First-principles data

Formula  System  Method  Remark  Ground-state Bader charge of Ni [e]  net Bader charge of the core-ionized nickel atom, core-hole charge included [e]
bare (010) surface of NiSi (space group Pnma, b < a and b < c)  surface Ni atom (bonded to 4 Si, and to N of the adsorbate; 0.4 Å above the adsorbate-free surface's top heavy atom) beside intact adsorbed Hf(NEtMe)4, coverage 0.44 per nm²  r2SCAN on r2SCAN+rVV10 geometries  the thin slab distorts; the surface is metastable, as it has a lower form  -0.35  -0.01